{"formula": "orthorhombic CdSTe3Zn3", "sg": "Pmm2, No. 25", "xc": "DFT-PBE", "remark": "doubtful", "orientationally averaged effective hole mass (harmonic average) [m_0]": 0.480}
{"formula": "orthorhombic GeO8Sn2Zr", "sg": "Cmm2, No. 35", "xc": "LDA+U", "orientationally averaged effective hole mass (harmonic average) [m_0]": 1.608}
{"formula": "rhombohedral HgMgS5Zn3", "sg": "R3m, No. 160", "xc": "rSCAN", "orientationally averaged effective hole mass (harmonic average) [m_0]": 0.557}
{"formula": "tetragonal BrFTl2", "sg": "P4/mmm, No. 123", "xc": "r2SCAN+rVV10", "orientationally averaged effective hole mass (harmonic average) [m_0]": 0.320}
{"formula": "monoclinic GeLi4O6Si", "sg": "Cm, No. 8", "case": "ε_[001] = +2.4%, uniaxial", "xc": "DFT-PBEsol", "orientationally averaged effective hole mass (harmonic average) [m_0]": 2.930, "elastic strain energy [meV atom⁻¹]": 1.831, "uniaxial normal stress (compression negative) [GPa]": 2.744}
{"formula": "Mo2SeS3", "sg": "P3m1", "case": "+1.6% biaxial strain in the (0001) plane", "xc": "DFT (LDA)", "orientationally averaged effective hole mass (harmonic average) [m_0]": 0.701, "elastic strain energy [meV atom⁻¹]": 7.289, "mean in-plane stress (negative in compression) [GPa]": 4.256}
{"formula": "monoclinic C3GeO8", "sg": "C2, No. 5", "case": "under biaxial strain of +4.5% in the (001) plane", "xc": "DFT (LDA)", "orientationally averaged effective hole mass (harmonic average) [m_0]": 2.014}
{"formula": "orthorhombic ZrTiO4 (zirconium titanate)", "sg": "Cmmm, No. 65", "case": "under biaxial strain of +0.5% in the (001) plane", "xc": "DFT-PBEsol", "orientationally averaged effective hole mass (harmonic average) [m_0]": 2.094, "elastic strain energy [meV atom⁻¹]": 0.508, "mean in-plane stress (negative in compression) [GPa]": 1.757}
{"formula": "monoclinic Al3Ga4InN8", "sg": "Cm, No. 8", "case": "+3% strain along the [001] axis, no transverse cell relaxation", "xc": "DFT (r2SCAN)", "remark": "doubtful", "orientationally averaged effective hole mass (harmonic average) [m_0]": 0.672}
{"formula": "VFeBi", "sg": "F-43m", "xc": "DFT (r2SCAN)", "orientationally averaged effective hole mass (harmonic average) [m_0]": 1.064}
{"formula": "BaCaF2Cl2", "sg": "R3m", "xc": "DFT-PBEsol", "remark": "doubtful", "orientationally averaged effective hole mass (harmonic average) [m_0]": 4.118}
{"formula": "alpha-TeO2", "sg": "P41212", "xc": "DFT-PBEsol", "remark": "doubtful", "orientationally averaged effective hole mass (harmonic average) [m_0]": 1.825}